| Formula | Space group | Functional | dE_g/dP (HSE06) [meV per GPa] | dE_g/d(ln V) (HSE06) [eV] |
|---|---|---|---|---|
| PbPdF6 | R-3 | HSE06, on r2SCAN's cells | -24 | 1.33 |
| orthorhombic Ba4AsCl5 | Immm | HSE06, on r2SCAN+rVV10's cells | -53 | 1.52 |
| orthorhombic Cs5S2Cl | P2_12_12_1 | HSE06, on r2SCAN+rVV10's cells | 243 | -3.51 |